Calculated properties

Within BEEF-vdW, Sc at the Ru position in Ru2B3 (P63/mmc) (1 in 16) is found to have a substitution energy of 1.2 eV.
The (100) face of NiCo2TiSi2 (Pmn21) (7.2 Å film) was studied in HISS, where its calculated bandgap energy equals 0.0 eV.
Within vdW-DF2, a neutral Se monovacancy (site 2 of 8) in PtSn2TaSe8 (Pm) (36-atom cell) (remark: doubtful: the average over energy may be far from the value at the Fermi level itself, and can even change the other way) is found to have an electronic density of states near the Fermi level (within about 0.4 eV) of 0.285 states/eV per atom.
Within TASK, a neutral Ge monovacancy in Al4AuCaGe2 (R-3m) (32-atom cell) is found to have an electronic density of states near the Fermi level (within about 0.4 eV) of 0.152 states/eV per atom.
The (110) face of Ni2Co5Mn3 (P4/mmm) (6.9 Å film) was studied in LDA (remark: not the ground state), where its workfunction equals 4.5 eV.
Hg3MgSe2Te2 (Pmm2) was studied in r2SCAN, where its unit-cell edge length a equals 4.512 Å, its lattice constant b equals 4.519 Å and its length of lattice vector c equals 12.46 Å.
AgCa2N (Cmcm) was studied in r2SCAN+D3(BJ), where its E_form equals -0.7 eV atom⁻¹.
Within GW (G0W0 from PBEsol), Mg4ZnS4Se (Cm) is found to have a calculated bandgap energy of 3.5 eV.
The (001) face of pyrite-type lead dioxide (Pa-3) (10.8 Å film) was studied in HSE06, where its calculated Eg^dir equals 1.031 eV.
Within r2SCAN+D3(BJ), TiSn2S4Te2 (C2/m) is found to have a K0 of 26 GPa.
The (100) face of InCo2Hf2 (P4/mbm) (7.1 Å film) was studied in r2SCAN, where its electronic density of states near the Fermi level (within about 0.2 eV) equals 0.743 states/eV per atom.
A neutral O monovacancy (site 2 of 4) in FeLiSiO4 (Pc) (28-atom cell) was studied in WC (remark: doubtful: the moment doesn't fit the electron count, so bands are partly filled on this k-mesh), where its cell spin magnetic moment equals 19.85 μB and its largest atomic spin magnetic moment equals 3.984 μB.